ordered Hf₀.₅Zr₀.₅O₂ (Pc, monoclinic), Ti–La complex (Ti_Hf–La_Hf), polar orthorhombic phase, Hf and Zr in alternate (001) planes, charge 0, spin 1/2, about C1 symmetry, nucleus: O with 2 Hf at 2.05 to 2.13 Å and 1 Zr at 2.18 Å, 2.68 Å from the atom with the most spin by HSE06 hybrid DFT (remark: a lower, rearranged state exists) → ¹⁷O A-tensor eigenvalue of smallest magnitude -0.10 MHz, ¹⁷O A-tensor eigenvalue of intermediate magnitude -0.29 MHz, largest-magnitude principal value of the ¹⁷O hyperfine tensor -20.1 MHz, core-polarisation term of the isotropic ¹⁷O HFCC 5.49 MHz
α-Al₂O₃ (R3̄c, rhombohedral), Zn–Si complex (Zn_Al–Si_Al), charge -1, spin 1/2, about C1 symmetry, nucleus: O with 3 Al at 1.80 to 1.92 Å, 2.32 Å from the atom with the most spin by HSE06 hybrid DFT (remark: this charge is never the stable one) → ¹⁷O A-tensor eigenvalue of smallest magnitude -83.8 MHz, ¹⁷O A-tensor eigenvalue of intermediate magnitude -84.0 MHz, largest-magnitude principal value of the ¹⁷O hyperfine tensor -117 MHz, core-polarisation term of the isotropic ¹⁷O HFCC 7.57 MHz
monoclinic HfO₂ (P2₁/c, monoclinic), vacancy–W complex (Vac_O–W_Hf), charge +2, spin 1, on the O site with 3 Hf at a mean 2.08 Å, about C1 symmetry, nucleus: O with 1 W at 2.02 Å and 3 Hf at 2.17 to 2.39 Å, 2.02 Å from the atom with the most spin by HSE06 hybrid DFT → ¹⁷O A-tensor eigenvalue of smallest magnitude 0.57 MHz, ¹⁷O A-tensor eigenvalue of intermediate magnitude 4.47 MHz, largest-magnitude principal value of the ¹⁷O hyperfine tensor -8.50 MHz, core-polarisation term of the isotropic ¹⁷O HFCC 2.37 MHz